rock-salt SmS (Fm-3m), 4f electrons in the valence by r2SCAN meta-GGA => spin moment of Sm 5.68 μB
rhombohedral samarium by r2SCAN meta-GGA (remark: 4f moments left out) => spin moment of Sm 0.22 μB; vs lab value: ordered moment = 0.1 μB (rhombohedral, for Sm)
B1 samarium monotelluride, 4f in valence by RPBE => spin moment of Sm 5.82 μB